{"formula": "BiSn3Cu4Ba2", "sg": "P-4m2", "xc": "HSE06 hybrid DFT", "theoretical bandgap energy [eV]": 0.00}
{"formula": "AgSb2Br12", "sg": "P-1", "case": "+2.4% biaxial (001) strain at constant perpendicular cell length", "xc": "HISS", "theoretical bandgap energy [eV]": 0.00}
{"formula": "WGeO4", "sg": "Pnna", "case": "under biaxial strain of -1% in the (001) plane", "xc": "HSE06 hybrid DFT", "theoretical bandgap energy [eV]": 1.90}
{"formula": "ordered Si0.5Sn0.5", "sg": "P3m1", "case": "under biaxial strain of -1.5% in the (0001) plane", "xc": "TASK", "theoretical bandgap energy [eV]": 0.99}